| compound | symmetry | functional | result |
|---|---|---|---|
| Na2Ca4ZrNbSi4O17F | P21 | r²SCAN | average partial charge on sodium by Bader partitioning 0.89 e; average partial charge on calcium by Bader partitioning 1.64 e; average partial charge on zirconium by Bader partitioning 2.76 e; average partial charge on niobium by Bader partitioning 2.86 e; average partial charge on silicon by Bader partitioning 3.32 e; average partial charge on oxygen by Bader partitioning -1.55 e |
| EuGa2Ir | Cmcm | r²SCAN | average partial charge on europium by Bader partitioning 1.34 e; average partial charge on iridium by Bader partitioning -1.56 e; average partial charge on gallium by Bader partitioning 0.11 e |
| Br6Na2SbTl | R3 | r2SCAN+rVV10 | average partial charge on sodium by Bader partitioning 0.87 e; average partial charge on thallium by Bader partitioning 0.70 e; average partial charge on antimony by Bader partitioning 1.44 e; average partial charge on bromine by Bader partitioning -0.65 e |
| CrV2W | P4/mmm | r²SCAN | average partial charge on vanadium by Bader partitioning 0.60 e; average partial charge on tungsten by Bader partitioning -0.88 e; average partial charge on chromium by Bader partitioning -0.31 e |
| S4TaZr | P2/m | r2SCAN+rVV10 | average partial charge on zirconium by Bader partitioning 2.08 e; average partial charge on tantalum by Bader partitioning 2.05 e; average partial charge on sulfur by Bader partitioning -1.03 e |
| AgLuSn | P-62m | r²SCAN | average partial charge on lutetium by Bader partitioning 1.58 e; average partial charge on silver by Bader partitioning -0.55 e; average partial charge on tin by Bader partitioning -1.03 e |
| AgKTe3Zr | P2_1/m | r2SCAN+rVV10 | average partial charge on potassium by Bader partitioning 0.80 e; average partial charge on silver by Bader partitioning 0.02 e; average partial charge on zirconium by Bader partitioning 1.81 e; average partial charge on tellurium by Bader partitioning -0.88 e |
| C26H30N8NiS4 | P-1 | r2SCAN+rVV10 | average partial charge on nickel by Bader partitioning 0.53 e; average partial charge on carbon by Bader partitioning 0.32 e; average partial charge on nitrogen by Bader partitioning -1.29 e; average partial charge on hydrogen by Bader partitioning 0.07 e; average partial charge on sulfur by Bader partitioning -0.16 e |